Calculated properties

Within r2SCAN+rVV10, Mo₂S₅ in P3m1 is found to have a density of 4.44 g/cc, a ΔE vs. competing phases of 21 meV/atom and a cohesive energy of 4.74 eV/atom.
ZnGa₂SiN₄ in Pc was studied in DFT (r2SCAN), where its net magnetic moment μ equals 0.00 μB/atom.
a (213̄1)-oriented β-Nb₂C surface was studied in DFT (r2SCAN), where its specific surface energy equals 2.99 J/m².
a (102)-oriented Sm₂MoMn₂FeGe₄ surface in P4̄m2 was studied in DFT (r2SCAN), where its specific surface energy equals 1.48 J/m².